Calculated properties

formula; symmetry; theory; formation energy [eV atom⁻¹]
La2Cu; P-3m1; PET-OMat-S (machine-learned potential); 0.04
IrCu2Al; F-43m; DFT (PBEsol); -0.31